Simulation summary

When MgInAlO4 (R3m) is calculated with DFT-PBEsol, the hole conductivity effective mass (directional harmonic mean) is 2.582 m0, the isotropic shear modulus μ (Hill approximation) is 67.35 GPa, the isotropic Young's modulus in the Voigt–Reuss–Hill (VRH) scheme is 178.0 GPa, the c11 is 255.2 GPa and the c12 is 131.9 GPa.

We ran vdW-DF-cx on Al₃Au₄ (I4/mmm, tetragonal) ([110]–[001] shear strain: +5.4%) and found that its computed electronic band gap is 0.00 eV.

When Sn₃ZrS₃Se₅ (P3m1, trigonal) (keeping the TiSn₃S₃Se₅ lattice) is calculated with r2SCAN+rVV10 (remark: without LO-TO splitting), the highest optical phonon frequency at Γ is 336 1/cm.

We ran DFT-HSE06 on BiZn₃Sr₃As₂H₃ (R3, rhombohedral) (pressurized to 5 GPa) and found that its computed electronic band gap is 1.86 eV.

We ran optB88-vdW on Ti2WAl (P4/mmm) and found that its atomic volume is 16.2 Å³ per atom.

We ran PET-MAD-S 1.6 (machine-learned potential) on Cu₄Mo (I4/mmm, tetragonal) and found that its atomic volume is 12.4 Å³ per atom.

When Ni₂PtPdGeSi (P4mm, tetragonal) is calculated with DFT-PBEsol, the density of states N(E) averaged over approximately EF ± 0.4 eV is 0.215 states/eV per atom, the highest zone-center phonon frequency of the computed cell is 416.6 1/cm and the formation energy referenced to the P4mm phases of Pt₂Ni₂GeSi and Pd₂Ni₂GeSi is -11.70 meV atom⁻¹.

When Ga₂ZnSTe₃ (P1, triclinic) is calculated with DFT-PBEsol, the electron band mass is 0.19 m0.

When InHgAgS₃ (Cm, monoclinic) is calculated with DFT-HSE06, the computed electronic band gap is 0.85 eV.

We ran DFT-PBEsol on MoTa₅ (Cmmm, orthorhombic) and found that its longitudinal sound speed in the polycrystalline material is 4.381 km s⁻¹, its transverse elastic wave velocity in the polycrystal is 2.054 km s⁻¹ and its Debye temperature ΘD from the average sound velocity is 266.5 K.

Measurements on SnO (P4/nmm) at ambient pressure find a smallest direct gap of 2.27 eV. We ran DFT-HSE06 on SnO (Pca2₁, orthorhombic) (pressurized to 6 GPa) and found that its computed direct band gap is 2.095 eV.

When Cu₃AuPd₂ (P4/mmm, tetragonal) is calculated with WC, the density of states N(E) averaged over approximately EF ± 0.2 eV is 0.273 states/eV per atom.